Task: estimate the SevenNet-0 (machine-learned potential) result for the (010) facet of Zn3Rh2Mg (P21/m) (8.1 Å film).
Answer: E_surf 1.34 J/m²

Task: estimate the SevenNet-l3i5 (machine-learned potential) result for the (10-10) surface of NbCo (P63/mmc) (12.9 Å film).
Answer: E_surf 2.00 J/m²

Task: estimate the PBEsol+D3 result for the (010) surface of MgCd2SSe2 (Cmc21) (7.3 Å film) (remark: doubtful: it includes the strain energy of another functional's geometry).
Answer: E_surf 0.52 J/m²

Q: What does DFT-r2SCAN give for the (0001) facet of SnBr2 (P63/m) (8.8 Å film)?
A: The E_surf is 0.11 J/m².

Q: What does DFT-r2SCAN give for the (101) surface of CsRh2As2 (I4/mmm) (3.8 Å film)?
A: The E_surf is 0.91 J/m².

Task: estimate the DFT-HSE06 result for the (100) facet of Cs2GeCl5Br (I4mm) (3.7 Å film).
Answer: E_surf 0.11 J/m²

Task: estimate the r²SCAN+SOC result for the (101) surface of RhAu4 (I4/m) (10.2 Å film) (remark: doubtful: it includes the strain energy of another functional's geometry).
Answer: E_surf 1.43 J/m²

Task: estimate the EAM (force field) result for the (10-10) facet of AlAg5 (P-62m) (17.1 Å film).
Answer: E_surf 1.09 J/m²

Task: estimate the EAM (force field) result for the (0001) facet of Ni7Fe2 (P-31m) (12.0 Å film).
Answer: E_surf 1.68 J/m²

Q: What does DFT-HSE06 give for the (110) facet of SnCuPdSc (F-43m) (9.1 Å film) (remark: doubtful: it includes the strain energy of another functional's geometry)?
A: The E_surf is 1.30 J/m².

Task: estimate the DFT-r2SCAN result for the (001) facet of IrFe2 (Cmcm) (10.1 Å film) (remark: not the ground state; doubtful: it includes the strain energy of another functional's geometry).
Answer: E_surf 1.29 J/m²

Q: What does PET-OMat-S (machine-learned potential) give for the (100) facet of SnNiRhLaAs (P4/nmm) (8.6 Å film)?
A: The E_surf is 0.81 J/m².

Q: What does DFT-r2SCAN give for the (010) facet of Zn2Fr2Te3 (C2/m) (8.9 Å film) (remark: doubtful: the cells may differ in a second way, such as a distortion that only some of them made, so their differences needn't come from the stated change)?
A: The E_surf is 0.13 J/m².

Task: estimate the SCAN+rVV10 result for the (111) facet of Al2Rh6B (Fm-3m) (18.0 Å film) (remark: doubtful: it includes the strain energy of another functional's geometry).
Answer: E_surf 2.27 J/m²

Task: estimate the BLYP+D3(BJ) result for the (100) facet of Hg2Mg3Se5 (I-4m2) (6.4 Å film) (remark: doubtful: it includes the strain energy of another functional's geometry).
Answer: E_surf 0.69 J/m²

Q: What does PET-MAD-S 1.6 (machine-learned potential) give for the (0001) facet of SnCu3 (P63/mmc) (4.2 Å film)?
A: The E_surf is 1.08 J/m².